Simulation summary

## (101) surface of α-cristobalite SiO₂ with a single-silanol density of 4.9 nm⁻², surface O atom (bonded to Si, and to Si of the adsorbate; 0.1 Å above the adsorbate-free surface's top heavy atom) beside the adsorbed product of the step O-SiH2I* + H2O → O-SiH2(OH)* + HI (earlier: SiH2I2 binds at O-H and loses I as HI), surface coverage 0.61 nm⁻²
HSE06 ΔSCF on r²SCAN+rVV10 geometries results
remark: its lab check passed, but had no case like this; the product may have lower forms
BE(O 1s) relative to E_vac of the surface prior to adsorption (single-line experimental calibration): 537.93 eV
oxygen 1s core-electron binding energy shift (ΔCEBE) from the same level in the substrate: -0.02 eV